Within HSE06 hybrid DFT, rhombohedral Mg₂Cd₂SeTe₃ (R3m) is found to have a lattice constant a of 4.533 Å and a unit-cell parameter c of 44.24 Å. A substitutional Fe impurity at the Mg site in cubic MgSc₃S (Pm3̄m) (substituted fraction x = 1/8) was studied in GGA-PBEsol, where its lattice constant a equals 4.794 Å, its mean dopant-site bond length (CN = 12) equals 3.178 Å and its ΔV_atom/V_atom equals -2.014 %. Within r2SCAN meta-GGA, a substitutional Cu impurity at the Pd site (site 2 of 3) in tetragonal Ba₂Pd₄ZnAs₃ (P4̄m2) (substituted fraction x = 1/16) is found to have a lattice constant a of 4.519 Å, a unit-cell parameter c of 10.21 Å, a mean dopant-site bond length (CN = 4) of 2.540 Å and a ΔV_atom/V_atom of -0.382 %. orthorhombic HfZr₅Al₆ (Imm2) (dopants on nearby sites) was studied in r2SCAN meta-GGA, where its lattice constant a equals 8.545 Å, its unit-cell parameter b equals 10.05 Å, its unit-cell parameter c equals 10.89 Å and its minimum distance between the two hafnium atoms equals 3.305 Å.